r2SCAN predicts that the (102) surface of chalcopyrite silver indium sulfide has a γ_surf of 0.49 J m-2.
r²SCAN+rVV10 gives the (201) surface of Ca1 N4 Th3 (space group Cmmm, #65) a γ_surf of 1.21 J m-2.
r2SCAN gives the (001) surface of K1 Li1 Te1 (space group P4/nmm, #129) a γ_surf of 0.16 J m-2.
r²SCAN+rVV10 predicts that the (10-11) surface of NiAs-type cobalt arsenide has a γ_surf of 1.48 J m-2.
r2SCAN predicts that the (10-10) surface of Al3 Rh1 Sc3 Si2 (space group P-62m, #189) has a γ_surf of 1.55 J m-2.
r²SCAN+rVV10 gives the (121) surface of AuInI4 (space group I-4) (remark: perhaps lowered by a distortion) a γ_surf of 0.18 J m-2.
r²SCAN+rVV10 gives the (100) surface of orthorhombic germanium monosulfide a γ_surf of 0.25 J m-2.
r2SCAN predicts that the (001) surface of Ag4Bi2O5 (space group Pnna) has a γ_surf of 0.41 J m-2.
r²SCAN+rVV10 gives the (110) surface of Hg2CdSe2S (space group Cmc21) a γ_surf of 0.33 J m-2.
r2SCAN gives the (121) surface of B4 Fe1 Lu1 (space group Pbam, #55) a γ_surf of 2.64 J m-2.
r2SCAN gives the (211) surface of antiperovskite Co3SnC a γ_surf of 1.73 J m-2.
r2SCAN gives the (11-20) surface of ordered Hg0.2Cd0.8S (space group R3m, #160) a γ_surf of 0.42 J m-2.
r2SCAN gives the (001) surface of Au1 Ba1 (space group Pnma, #62) a γ_surf of 0.47 J m-2.
r2SCAN predicts that the (001) surface of Co1 Mn1 Si2 (space group P21, #4) has a γ_surf of 1.98 J m-2.
r2SCAN gives the (20-21) surface of Co3 Ga1 Nb2 (space group P63/mmc, #194) a γ_surf of 2.52 J m-2.
r2SCAN gives the (20-21) surface of Al1 C1 Mn2 (space group P63/mmc, #194) a γ_surf of 1.78 J m-2.
r²SCAN+U gives the (0001) surface of Ag2 F6 Mn1 (space group P-3, #147) a γ_surf of 0.27 J m-2.
r2SCAN gives the (112) surface of Bi1 Fe1 O1 (space group C2/m, #12) (remark: perhaps lowered by a distortion) a γ_surf of 0.41 J m-2.
r2SCAN gives the (01-12) surface of Mn12Ge5 (space group R32) a γ_surf of 1.34 J m-2.
r2SCAN predicts that the (20-23) surface of B1 Pd2 Y1 (space group P6222, #180) has a γ_surf of 1.82 J m-2.
r2SCAN gives the (31-2) surface of N4 Y3 Zr2 (space group C2/m, #12) a γ_surf of 1.26 J m-2.
r2SCAN predicts that the (101) surface of Co1 La1 Sb2 (space group P4/nmm, #129) has a γ_surf of 0.79 J m-2.
r2SCAN gives the (001) surface of RuB4 (ruthenium tetraboride) (space group Pmmn, #59) a γ_surf of 2.35 J m-2.
r2SCAN predicts that the (100) surface of Fe13 Ge2 (space group C2/m, #12) has a γ_surf of 2.26 J m-2.